At the GGA-PBE level, monoclinic MoWO6 (Pm) (remark: doubtful: it includes the strain energy of another functional's geometry) shows a total energy with respect to the P21/m configuration with 0% unlike-atom pairs of -2.238 meV per atom.